Calculated properties

| Formula | Theory | d(Al–N) for the 3 closest N atoms [Å] | Al–N bond-stretching stiffness for each of the 3 N atoms closest to Al [eV/Å²] | 4th shortest Al–N interatomic distance [Å] | Bond-stretching force constant k between Al and its 4th closest N atom [eV/Å²] |
|---|---|---|---|---|---|
| 2H-AlN | DFT (PBEsol) | 1.89 | 8.8 | 1.90 | 7.9 |